First-principles data

Formula  Space group  System  Method  Remark  Heat of formation [eV/atom]
Cu2MgSe2  No. 166  -  MACE-MPA-0 (machine-learned potential)  -  -0.52
In3Al4P2As5  Cm  -  PBEsol  -  -0.34
AsHf2SiTe2  No. 115  2D sheet, 1 ML  LDA  -  -0.76
PoSSeTeZn4  No. 82  -  HSE06  doubtful: it includes the strain energy of another functional's geometry  -0.64
AgCNTe  No. 58  -  PET-MAD-S 1.6 (machine-learned potential)  -  0.34
Ag6Al  C2/m  -  MACE-MPA-0 (machine-learned potential)  -  -0.04
Cd4Hg4TeS7  P1  -  PET-OMat-S (machine-learned potential)  -  -0.36
CdSTe2Zn2  No. 44  -  r²SCAN+SOC  doubtful: it includes the strain energy of another functional's geometry  -0.63
Mo6TaW5  No. 71  -  HSE06  doubtful: it includes the strain energy of another functional's geometry  -0.07
δ-Al3Pd2  No. 164  -  PBEsol  -  -0.79
BiNbTi6  No. 38  -  PET-OMat-S (machine-learned potential)  -  -0.03
Ti4IrCo  P4/mmm  -  r2SCAN  -  -0.53
InSc3Zn2  No. 123  -  LDA  doubtful: it includes the strain energy of another functional's geometry  -0.44
In2TaTi5  No. 139  -  HSE06  -  -0.13
Ag2SnSe2Te  Cmc21  -  PBEsol  -  -0.14
CdPb4S5  No. 71  -  r2SCAN  -  -0.69
AgCdGaSe3  No. 9  -  PET-OMat-S (machine-learned potential)  -  -0.49
NbVO5  P-1  -  PBEsol  doubtful: it relaxed to a cell whose proportions differ from the given one's by over 8%  -2.51
Au3BaGe  No. 129  -  rVV10  -  -0.56
Lu4Na4S3Se5  No. 8  -  HSE06  -  -1.92
Nb4SnC2S  P-6m2  -  PET-OMat-S (machine-learned potential)  -  -0.65
InAlGa4PAs5  Cm  -  PBEsol  -  -0.32
Ag3Mg3Pd2  No. 189  -  HSE06  doubtful: it includes the strain energy of another functional's geometry  -0.44
PSbTe3  No. 12  -  OFR2  doubtful: it includes the strain energy of another functional's geometry  0.03
CuNi3Ti12  No. 139  -  r²SCAN+rVV10  -  -0.15
Fe4Ge3La4Si5  No. 8  -  PBEsol  -  -0.70
Cd3S2Te  No. 186  -  LDA  doubtful: it includes the strain energy of another functional's geometry  -0.51
Al4AsCdP3S  No. 6  -  PBEsol  -  -0.56
Pb8Se3Te5  No. 10  -  LDA  doubtful: it includes the strain energy of another functional's geometry  -0.38
BHf2Ir6  No. 225  -  LDA  doubtful: it includes the strain energy of another functional's geometry  -0.91
F6NaRhSr  No. 149  -  SevenNet-l3i5 (machine-learned potential)  -  -2.68
ZrTe  P4/nmm  sheet, 1 layer  r²SCAN+D3(BJ)  -  -0.90